DFT results

Calculations on Ni2CaSi (P6_3/mmc, #194) ((11-20) top surface, current along [1-100], single crystal with fully diffuse surfaces) with r²SCAN + a Boltzmann size-effect model (remark: not checked against measurements; its bulk resistivity comes from a calculation that missed its lab check) yield a 295 K resistivity of a square nanowire, 5 nm × 5 nm cross-section of 18.3 μΩ·cm, a 295 K resistivity of a square nanowire, 10 nm × 10 nm cross-section of 13.6 μΩ·cm and a 295 K resistivity of a square nanowire, 20 nm × 20 nm cross-section of 11.0 μΩ·cm.
With r²SCAN + a Boltzmann size-effect model, we obtain for InCu4Ca (F-43m, #216) ((110) top surface, current in that plane and perpendicular to [1-10], single crystal with fully diffuse surfaces) (remark: not checked against measurements; its bulk resistivity comes from a calculation that missed its lab check) a 295 K resistivity of a square nanowire, 5 nm × 5 nm cross-section of 36.4 μΩ·cm, a 295 K resistivity of a square nanowire, 10 nm × 10 nm cross-section of 25.5 μΩ·cm and a 295 K resistivity of a square nanowire, 20 nm × 20 nm cross-section of 19.8 μΩ·cm.